{"compound": "monoclinic zirconia", "system": "Sr atom occupying a Zr lattice site complexed with interstitial F, charge -3, atom: Sr with 7 O at 2.32 to 2.52 Å and 1 F at 2.49 Å, part of the defect", "method": "HSE06 ΔSCF on r2SCAN geometries", "remark": "such values missed their lab check, which had only other elements", "Sr 3d binding energy minus that of strontium substituting for zirconium in charge state -2 [eV]": 0.14}